With DFT (r2SCAN), we obtain for intermetallic La<sub>6</sub>Ag<sub>5</sub>Al in Cmmm, orthorhombic an interband ε<sub>2</sub> averaged over 800–2500 nm of 33. Calculations on Ba2Rh3IrGe4 in P-4m2 with DFT (r2SCAN) yield an interband ε<sub>2</sub> averaged over 800–2500 nm of 21. With DFT (r2SCAN), we obtain for intermetallic TaNb<sub>14</sub>Rh in P4/mmm, tetragonal an interband ε<sub>2</sub> averaged over 800–2500 nm of 37. Calculations on ZrRu4Ga3 in R-3m with DFT (r2SCAN) yield an interband ε<sub>2</sub> averaged over 800–2500 nm of 23. Calculations on MnRh4Ga3 in Pmmm with DFT (r2SCAN) yield an interband ε<sub>2</sub> averaged over 800–2500 nm of 27. With DFT (r2SCAN), we obtain for CaCoRhB2 in I-4m2 an interband ε<sub>2</sub> averaged over 800–2500 nm of 28. With DFT (r2SCAN), we obtain for Y3AuAl3Ge2 in P-62m an interband ε<sub>2</sub> averaged over 800–2500 nm of 29. With DFT (r2SCAN), we obtain for intermetallic Ca<sub>4</sub>Al<sub>5</sub> in P6<sub>3</sub>/mmc, hexagonal an interband ε<sub>2</sub> averaged over 800–2500 nm of 35. Calculations on intermetallic TiVCrMn in P4mm, tetragonal with DFT (r2SCAN) yield an interband ε<sub>2</sub> averaged over 800–2500 nm of 32. With DFT (r2SCAN), we obtain for intermetallic Zr<sub>3</sub>ZnIn in P2<sub>1</sub>/m, monoclinic an interband ε<sub>2</sub> averaged over 800–2500 nm of 39. Calculations on Y2Ir2Ga3 in C2/m with DFT (r2SCAN) yield an interband ε<sub>2</sub> averaged over 800–2500 nm of 29. With DFT (r2SCAN), we obtain for intermetallic V<sub>2</sub>NiGa in P4/mmm, tetragonal an interband ε<sub>2</sub> averaged over 800–2500 nm of 29. Calculations on the yttrium gallium germanide YGaGe in I4<sub>1</sub>md, tetragonal with DFT (r2SCAN) yield an interband ε<sub>2</sub> averaged over 800–2500 nm of 39. Calculations on the lanthanum iridium telluride La<sub>4</sub>IrTe<sub>3</sub> in Cmmm, orthorhombic with r2SCAN+rVV10 yield an interband ε<sub>2</sub> averaged over 800–2500 nm of 10. Calculations on the iridium zinc silicide Ir<sub>3</sub>Zn<sub>2</sub>Si in Cmmm, orthorhombic with DFT (r2SCAN) yield an interband ε<sub>2</sub> averaged over 800–2500 nm of 16. Calculations on the thorium lead carbide Th<sub>2</sub>PbC in R-3m, rhombohedral with DFT (r2SCAN) yield an interband ε<sub>2</sub> averaged over 800–2500 nm of 23. With DFT (r2SCAN), we obtain for intermetallic NbRuIrPt in Pmmm, orthorhombic an interband ε<sub>2</sub> averaged over 800–2500 nm of 30. Calculations on intermetallic RhGa<sub>3</sub> in P4<sub>2</sub>/mnm, tetragonal with DFT (r2SCAN) yield an interband ε<sub>2</sub> averaged over 800–2500 nm of 27. Calculations on the lanthanum gallium antimonide La<sub>2</sub>GaSb<sub>4</sub> in P-4m2, tetragonal with r2SCAN+rVV10 yield an interband ε<sub>2</sub> averaged over 800–2500 nm of 16. With DFT (r2SCAN), we obtain for intermetallic HfCu in P4/nmm, tetragonal an interband ε<sub>2</sub> averaged over 800–2500 nm of 15. With DFT (r2SCAN), we obtain for the barium yttrium boride BaYB<sub>12</sub> in Fm-3m, cubic an interband ε<sub>2</sub> averaged over 800–2500 nm of 8.5. With DFT (r2SCAN), we obtain for the rhenium cobalt boride ReCoB in Pnma, orthorhombic an interband ε<sub>2</sub> averaged over 800–2500 nm of 50. With DFT (r2SCAN), we obtain for the tantalum niobium antimonide TaNb<sub>2</sub>Sb in P4<sub>2</sub>/mmc, tetragonal an interband ε<sub>2</sub> averaged over 800–2500 nm of 47. Calculations on intermetallic ScHf<sub>4</sub>Fe<sub>5</sub> in P4/mmm, tetragonal with DFT (r2SCAN) yield an interband ε<sub>2</sub> averaged over 800–2500 nm of 14.